{"formula": "Zr₁₂Al₃N₄", "sg": "Pmm2, No. 25", "xc": "DFT (r2SCAN)", "bulk elastic modulus [GPa]": 131}